Calculated properties

When Ta3W6NbNi2 (Immm) (on the lattice of Ta3W6NbMo2) is calculated with DFT-r2SCAN, the DOS within ~0.4 eV of EF is 0.834 states/eV per atom.

We ran DFT (LDA) on Bi3 In6 Se1 Te2 (C2/m, no. 12) and found that its DOS within ~0.4 eV of EF is 0.430 states/eV per atom.

When C2 Ge2 Si3 (R3m, no. 160) (at 6 GPa) is calculated with optB86b-vdW, the DOS within ~0.4 eV of EF is 0.157 states/eV per atom.

When Ti3P4 (Pnma) is calculated with DFT-HSE06, the DOS within ~0.4 eV of EF is 0.287 states/eV per atom.

When As1 In2 Sb1 (C2/m, no. 12) is calculated with DFT-r2SCAN, the DOS within ~0.4 eV of EF is 0.466 states/eV per atom.

When Nb3 Se4 Te4 W1 (P3m1, no. 156) is calculated with r²SCAN+rVV10, the DOS within ~0.4 eV of EF is 0.623 states/eV per atom.

When Zr3C2P (P63/mmc) is calculated with HSE12s, the DOS within ~0.4 eV of EF is 0.207 states/eV per atom.

When MgLaAuZn (Imm2) is calculated with DFT-r2SCAN, the DOS within ~0.4 eV of EF is 0.524 states/eV per atom and the Γ-point frequency of the computational cell's topmost phonon branch is 187.6 1/cm.

We ran DFT-PBEsol on Mo1 Nb2 W1 (P4/mmm, no. 123) and found that its DOS within ~0.4 eV of EF is 0.674 states/eV per atom and its Γ-point frequency of the computational cell's topmost phonon branch is 267.9 1/cm.

When Ag3 Al1 Ti4 (I4/mmm, no. 139) is calculated with DFT-HSE06, the DOS within ~0.4 eV of EF is 0.874 states/eV per atom, the Γ-point frequency of the computational cell's topmost phonon branch is 290.6 1/cm and the ΔH_mix relative to TiAl (P4/mmm) and TiAg (P4/mmm) is 3.160 meV/atom.

We ran DFT-HSE06 on Fr1 H2 Pd1 (Cmcm, no. 63) and found that its DOS within ~0.4 eV of EF is 0.155 states/eV per atom.

When Pd3FeAg2 (P4/mmm) is calculated with DFT (LDA), the DOS within ~0.4 eV of EF is 0.664 states/eV per atom, the spin polarisation near the Fermi level is -48.87 % and the max. atomic spin moment ms is 3.079 μB.

We ran HISS on Cd1 Fe2 Ti8 Zn1 (I4/mmm, no. 139) (+0.75% uniaxial strain along [001]) and found that its DOS within ~0.4 eV of EF is 0.469 states/eV per atom, its strain energy Es is 0.219 meV/atom and its tension-positive uniaxial stress is 0.661 GPa.

When Ti2 V1 Zn1 (Cmmm, no. 65) is calculated with DFT-r2SCAN, the DOS within ~0.4 eV of EF is 1.313 states/eV per atom.

We ran DFT-HSE06 on Ag1 Sn4 (Ccce, no. 68) and found that its DOS within ~0.4 eV of EF is 0.406 states/eV per atom and its Γ-point frequency of the computational cell's topmost phonon branch is 142.8 1/cm.

When Cu3Au-type NbIr3 is calculated with DFT-r2SCAN, the DOS within ~0.4 eV of EF is 0.378 states/eV per atom.

When Al3 Cu1 Sr1 (Fmm2, no. 42) is calculated with DFT-PBEsol, the DOS within ~0.4 eV of EF is 0.388 states/eV per atom and the Γ-point frequency of the computational cell's topmost phonon branch is 318.4 1/cm.

When Nb1 Ru1 Ti3 (R3m, no. 160) is calculated with SCAN, the DOS within ~0.4 eV of EF is 1.030 states/eV per atom.

When Mn6 Mo2 W1 (Fmmm, no. 69) is calculated with GAM (remark: doubtful), the DOS within ~0.4 eV of EF is 1.091 states/eV per atom, the spin polarisation near the Fermi level is -30.00 % and the max. atomic spin moment ms is 3.168 μB.

We ran OFR2 on L12 Ni3Co and found that its DOS within ~0.4 eV of EF is 1.259 states/eV per atom, its spin polarisation near the Fermi level is -74.50 % and its max. atomic spin moment ms is 1.718 μB. In the lab, Ni3Co (Fm-3m) shows an ordered moment of 1.9 μB (for Co, neutron diffraction).

We ran AM05+U on Cd1 Cu4 O6 Sr1 (Pmm2, no. 25) and found that its DOS within ~0.4 eV of EF is 0.289 states/eV per atom.

We ran HSEsol on Ba4 Ge4 Mg1 Zn3 (I-42m, no. 121) and found that its DOS within ~0.4 eV of EF is 0.116 states/eV per atom.

We ran optB88-vdW on Co3 Ni1 Si8 (Pm-3m, no. 221) and found that its DOS within ~0.4 eV of EF is 0.312 states/eV per atom.

When Co1 O4 Rh1 (P2/m, no. 10) is calculated with r²SCAN+D3(BJ), the DOS within ~0.4 eV of EF is 0.651 states/eV per atom, the spin polarisation near the Fermi level is -45.85 %, the Γ-point frequency of the computational cell's topmost phonon branch is 595.0 1/cm and the max. atomic spin moment ms is 0.565 μB.

We ran DFT-PBEsol on NbVIr2O8 (Immm) and found that its DOS within ~0.4 eV of EF is 0.416 states/eV per atom, its spin polarisation near the Fermi level is 24.15 %, its shear modulus (VRH average) is 87.78 GPa, its isotropic Young's modulus in the Voigt–Reuss–Hill (VRH) scheme is 237.2 GPa, its max. atomic spin moment ms is 0.781 μB and its Voigt-Reuss-Hill Poisson ratio ν_VRH is 0.351.

We ran DFT (LDA) on Ge3 S2 Se6 Sn1 (Pm, no. 6) and found that its DOS within ~0.4 eV of EF is 0.320 states/eV per atom.

We ran r²SCAN+SOC on Ag2 Cu2 La1 Lu1 Zn6 (Imm2, no. 44) (+1.6% biaxial strain in the (010) plane, other dimensions held) and found that its DOS within ~0.4 eV of EF is 0.463 states/eV per atom.

We ran mBEEF on C1 N5 V6 (P-3m1, no. 164) and found that its DOS within ~0.4 eV of EF is 0.786 states/eV per atom.

When Mn1 Mo1 Nb1 W1 (Imm2, no. 44) is calculated with DFT (LDA), the DOS within ~0.4 eV of EF is 0.630 states/eV per atom.

We ran DFT-HSE06 on InAlB2Sb2P2 (Pmm2) and found that its DOS within ~0.4 eV of EF is 0.247 states/eV per atom.

We ran OFR2 on Li3CrMo2O6 (C2/m) (remark: not the ground state) and found that its DOS within ~0.4 eV of EF is 0.160 states/eV per atom, its spin polarisation near the Fermi level is -21.68 % and its max. atomic spin moment ms is 2.101 μB.

We ran r²SCAN+SOC on Al3 Cu1 Pt2 (P4/mmm, no. 123) and found that its DOS within ~0.4 eV of EF is 0.271 states/eV per atom.